DFT results

HfTa2C3 (space group Immm) was studied in SevenNet-0 (machine-learned potential), where its average volume per atom equals 11.6 A^3/atom.
IrNiPb4 (space group P4/mmm, no. 123) was studied in PET-OMat-S (machine-learned potential), where its heat of formation equals 0.15 eV/atom.
Within DFT (PBEsol), AlBN2 (space group R3m, no. 160) (remark: without LO-TO splitting) is found to have a highest phonon wavenumber at q = 0 (without LO–TO splitting) of 1024 cm⁻¹.
In2PdNi (space group P4/mmm, no. 123) (+4.5% [001]/[100] shear strain) was studied in DFT-LDA (remark: without LO-TO splitting), where its highest phonon wavenumber at q = 0 (without LO–TO splitting) equals 211 cm⁻¹.
AuAg2Sn (space group I-4m2, no. 119) was studied in PET-OMat-S (machine-learned potential), where its lowest optical-branch frequency at the BZ center (negative for an imaginary mode) equals 68.90 cm⁻¹.
Within HSE06 hybrid DFT, MgPb3S4 (space group C2/m, no. 12) is found to have a calculated smallest direct gap of 1.793 eV.
V4CN3 (space group Pmm2, no. 25) was studied in r2SCAN meta-GGA, where its calculated VBM–CBM gap equals 0.00 eV.
NbW2Mo (space group F-43m, no. 216) was studied in PET-OMAD-S (machine-learned potential), where its lowest optical-branch frequency at the BZ center (negative for an imaginary mode) equals 172.1 cm⁻¹.
Within DFT (PBEsol), Na2SnGeCl6 (space group R3, no. 146) is found to have a heat of formation of -1.31 eV/atom.
NaLi2F3 (space group I4/mmm, no. 139) was studied in r2SCAN-L, where its average electron effective mass equals 0.66 m₀.
Within DFT (PBEsol), Cu2Ga4As2SeS3 (space group C2, no. 5) is found to have an incompressibility of 77 GPa.
Within MS1, Hf2ZrTiS4Se4 (space group C2/m) (remark: doubtful: it includes the strain energy of another functional's geometry) is found to have a heat of formation of -1.44 eV/atom.
Within r2SCAN meta-GGA, MgCaZn3O5 (space group Imm2, no. 44) is found to have an average volume per atom of 12.8 A^3/atom.
LaCuGa2Al (space group I-4m2, no. 119) (at the lattice parameters of LaAgGa2Al) was studied in HSE06 hybrid DFT, where its DOS within ~0.2 eV of E_F equals 0.218 states/eV per atom.
WRuNi2 (space group P4/mmm) was studied in vdW-DF-cx, where its heat of formation equals -0.04 eV/atom.
Ga2TaNbO8 (space group Cmmm, no. 65) was studied in r2SCAN meta-GGA, where its lowest optical-branch frequency at the BZ center (negative for an imaginary mode) equals -30.46 cm⁻¹, its mean high-frequency relative permittivity equals 4.918 and its directionally averaged long-wavelength refractive index equals 2.218.
NiO2F2 (space group P-1) (+2.4% uniaxial strain along [010]) was studied in r2SCAN+rVV10 (remark: doubtful), where its cell length a equals 4.702 Å.
Within DFT-LDA, YZr2Au (space group P4mm, no. 99) (at the lattice parameters of YZr2Ni) is found to have a calculated VBM–CBM gap of 0.00 eV.
NaGeCl3 (space group R3c, no. 161) was studied in r2SCAN meta-GGA, where its average volume per atom equals 29.8 A^3/atom.
Within DFT (PBEsol), IrAl (space group Pm) (on the lattice of AgAl) is found to have an electron-phonon interaction constant lambda of 0.405 and a 300 K electron mean free path of 5.540 nm.
Within r2SCAN meta-GGA, YSc3C2Te2 (space group P3m1) is found to have a ρ(300 K) of 61.2 μΩ·cm.
Cs2SnCd2Te4 (space group C2/m, no. 12) was studied in HSE06 hybrid DFT (remark: without LO-TO splitting), where its highest phonon wavenumber at q = 0 (without LO–TO splitting) equals 160 cm⁻¹.
In experiments on LiInS2 (Pna21), the thermal conductivity is 0.076 W/(cm K). Within r2SCAN meta-GGA, LiInS2 (space group Pmn21) is found to have a lowest optical-branch frequency at the BZ center (negative for an imaginary mode) of 61.76 cm⁻¹, an orientation-averaged phonon thermal conductivity at 300 K of 5.835 W/(m K) and an average κ_L at 300 K (isotopically pure) of 5.881 W/(m K).
CaAuSi3 (space group I4mm, no. 107) (at the lattice parameters of CaCuSi3) was studied in r2SCAN meta-GGA (remark: doubtful), where its ħω_p,c equals 3.058 eV and its out-of-plane (c-axis) ρλ product equals 42.85 10⁻¹⁶ Ω m².
CaHOAt (space group C2/m) was studied in r2SCAN+D3(BJ), where its average volume per atom equals 21.8 A^3/atom.
Ca2CdZnSe4 (space group R3m, no. 160) was studied in r2SCAN meta-GGA, where its heat of formation equals -1.33 eV/atom.
Mg3Pb3Se5Te (space group P3m1, no. 156) (at the lattice parameters of Mg3Cd3Se5Te) was studied in PBEsol0+SOC, where its calculated smallest direct gap equals 1.792 eV.
CsRbKAt3 (space group C2/m, no. 12) was studied in r2SCAN+SOC (remark: doubtful: it includes the strain energy of another functional's geometry), where its heat of formation equals -1.44 eV/atom.
KPN2 (space group Fd-3m, no. 227) was studied in rVV10 (remark: without LO-TO splitting), where its highest phonon wavenumber at q = 0 (without LO–TO splitting) equals 1280 cm⁻¹.
Within DFT (PBEsol), HfZrN2O (space group I4mm) is found to have a heat of formation of -2.27 eV/atom.
Within PET-MAD-S 1.6 (machine-learned potential), In3AsSb2 (space group P-3m1, no. 164) is found to have a heat of formation of -0.07 eV/atom.
InGaAl3P5 (space group R3m) was studied in r2SCAN meta-GGA, where its static ε_r equals 10.4.